First-principles data

| Crystal | Symmetry | System | Theory | Result |
|---|---|---|---|---|
| MgCdSTe | R3m | (0001) biaxial strain, ε∥ = +2%, ε⊥ = 0 | PET-OMAD-S (machine-learned potential) | energy relative to the unstrained cell 7.446 meV/atom; mean in-plane stress, positive in tension 1.998 GPa |
| HfZrTiS6 | Cm | -2.4% [010] uniaxial strain | rVV10 | energy relative to the unstrained cell 5.317 meV/atom; uniaxial stress, positive in tension -3.305 GPa |
| CaMgZn2Al | I-4m2 | under biaxial strain of +1.5% in the (001) plane | PET-OMat-S (machine-learned potential) | energy relative to the unstrained cell 1.531 meV/atom; mean in-plane stress, positive in tension 0.734 GPa |
| CdZn4Se4Te | R3m | under biaxial strain of -1.6% in the (11-20) plane | SevenNet-l3i5 (machine-learned potential) | energy relative to the unstrained cell 3.629 meV/atom; mean in-plane stress, positive in tension -1.409 GPa |
| ScAlN2 | R-3m | uniaxial [11-20] strain of -2.4%, laterally clamped | WC | energy relative to the unstrained cell 8.811 meV/atom; uniaxial stress, positive in tension -12.35 GPa |
| Ba4SeTe3 | Cmmm | under biaxial strain of -0.8% in the (001) plane | GGA-PBEsol | energy relative to the unstrained cell 1.025 meV/atom; mean in-plane stress, positive in tension -0.518 GPa |
| tetragonal BaO2 | I4/mmm | -1% [100] uniaxial strain | GGA-PBEsol | energy relative to the unstrained cell 0.583 meV/atom; uniaxial stress, positive in tension -1.000 GPa |
| pyrite-type PtN2 | - | under biaxial strain of +2.4% in the (001) plane | PET-MAD-S 1.6 (machine-learned potential) | energy relative to the unstrained cell 23.25 meV/atom; mean in-plane stress, positive in tension 15.79 GPa |
| KIrS2 | R3m | +3% [0001] uniaxial strain | GGA-PBEsol | energy relative to the unstrained cell 4.104 meV/atom; uniaxial stress, positive in tension 2.371 GPa |
| alpha-CdP2 | - | -0.5% [010] uniaxial strain | r²SCAN | energy relative to the unstrained cell 0.109 meV/atom; uniaxial stress, positive in tension -0.304 GPa |
| Zr2SiGeO8 | I-4m2 | under biaxial strain of +2% in the (110) plane | GGA-PBEsol | energy relative to the unstrained cell 8.252 meV/atom; mean in-plane stress, positive in tension 5.751 GPa |
| ZnAl2Se4 | P-42m | +0.75% [110] uniaxial strain | r2SCAN+rVV10 | energy relative to the unstrained cell 0.381 meV/atom; uniaxial stress, positive in tension 0.688 GPa |
| SnSi3 | R-3m | under biaxial strain of +3% in the (0001) plane | GFN1-xTB (tight binding) | energy relative to the unstrained cell 18.42 meV/atom; mean in-plane stress, positive in tension 3.804 GPa |
| BiGaO3 | Pcca | -2.4% [001] uniaxial strain | PET-OMAD-S (machine-learned potential) | energy relative to the unstrained cell 1.506 meV/atom; uniaxial stress, positive in tension -1.452 GPa |
| Al2PSb | P3m1 | -1.5% uniaxial strain along [11-20] | TM | energy relative to the unstrained cell 1.693 meV/atom; uniaxial stress, positive in tension -1.499 GPa |
| BeHg3S4 | I-42m | +1% biaxial strain in the (001) plane | PET-OMAD-S (machine-learned potential) | energy relative to the unstrained cell 0.864 meV/atom; mean in-plane stress, positive in tension 0.632 GPa |
| D022 TaAl3 | - | [100], [001] shear strain component = +2.25% | EAM (force field) | energy relative to the unstrained cell 0.888 meV/atom; shear stress 0.748 GPa |
| AgNCO | P21/m | +1% biaxial strain in the (001) plane | r2SCAN+D3(BJ) | energy relative to the unstrained cell 0.257 meV/atom; mean in-plane stress, positive in tension 0.286 GPa |
| hexagonal GaS | - | [1-100], [11-20] shear strain component = +2.25% | rVV10 | energy relative to the unstrained cell 1.368 meV/atom; shear stress 0.877 GPa |
| Cs3RbTe2 | P-4m2 | (001) biaxial strain, ε∥ = +1.5%, ε⊥ = 0 | r²SCAN | energy relative to the unstrained cell 2.015 meV/atom; mean in-plane stress, positive in tension 0.359 GPa |
| Li3PTeSe3 | Cm | under biaxial strain of +1.5% in the (100) plane | GGA-PBEsol | energy relative to the unstrained cell 1.540 meV/atom; mean in-plane stress, positive in tension 0.685 GPa |
| alpha-quartz SiO2 | P3221 | (0001) biaxial strain, ε∥ = +2%, ε⊥ = 0 | SCAN+rVV10 | energy relative to the unstrained cell 2.171 meV/atom; mean in-plane stress, positive in tension 1.777 GPa |
| BaLaZn2Si2 | P-3m1 | +2% biaxial strain in the (0001) plane, other dimensions held | SevenNet-l3i5 (machine-learned potential) | energy relative to the unstrained cell 8.296 meV/atom; mean in-plane stress, positive in tension 2.551 GPa |
| CsSrH2F | P4/mmm | (001) biaxial strain, ε∥ = +3%, ε⊥ = 0 | r²SCAN | energy relative to the unstrained cell 6.311 meV/atom; mean in-plane stress, positive in tension 1.397 GPa |